Within r2SCAN+rVV10, the reaction GeH4 → GeH3* + H* on amorphous HfO2 with 6.7 OH per nm² (1.19 nm² cell) (remark: not checked against measurements; one patch of a glass that a learned potential made; the product is barely a minimum) is found to have an E(adsorbed products) − E(separated reactants) of 0.96 eV.